Computed values

* rutile tin dioxide, Si-for-Sn substitution (Si_Sn), charge +1, spin 1/2, about C2v symmetry, nucleus: Sn with 6 O at 2.03 to 2.24 Å, 2.24 Å from the atom with the most spin, mean of 2 alike: PBEsol on HSE06 geometries (remark: the isotropic part lacks core polarization) a_iso(¹¹⁹Sn) 131 MHz, axial hyperfine parameter b(¹¹⁹Sn) in A∥ = a + 2b 4.33 MHz
* IGZO [P2/m, no. 10], vacancy–Sn defect pair (V_Zn–Sn_In), Ga and Zn ordered in rows, charge 0, spin 1/2, on the In site with 6 O at a mean 2.19 Å, about C1 symmetry, nucleus: Sn with 6 O at 2.02 to 2.15 Å, part of the defect, 4.66 Å from the atom with the most spin: HSE06 (remark: this charge is never the stable one; the isotropic part lacks core polarization) a_iso(¹¹⁹Sn) 15.9 MHz, axial hyperfine parameter b(¹¹⁹Sn) in A∥ = a + 2b -0.55 MHz
* β-silicon nitride, Sn-for-Si substitution (Sn_Si), charge -1, spin 1/2, about Cs symmetry, nucleus: Sn with 4 N at 2.03 to 2.11 Å, part of the defect and with the most spin: r2SCAN on HSE06 geometries (remark: this charge is never the stable one; the isotropic part lacks core polarization) a_iso(¹¹⁹Sn) -12130 MHz, axial hyperfine parameter b(¹¹⁹Sn) in A∥ = a + 2b -193 MHz
* m-hafnium oxide, vacancy–Sn defect pair (V_O–Sn_Hf), charge +1, spin 1/2, on the O site with 3 Hf at a mean 2.08 Å, about C1 symmetry, nucleus: Sn with 6 O at 2.07 to 2.33 Å, part of the defect and with the most spin: DD-PBE0 on HSE06 geometries (remark: this charge is never the stable one; the isotropic part lacks core polarization) a_iso(¹¹⁹Sn) -11584 MHz, axial hyperfine parameter b(¹¹⁹Sn) in A∥ = a + 2b -175 MHz